DFT results

Crystal	Space group	Functional	one-shot GW bandgap before subtracting the exciton binding energy [eV]
LaH2Br	R-3m	G0W0 from r2SCAN, before the exciton	4.14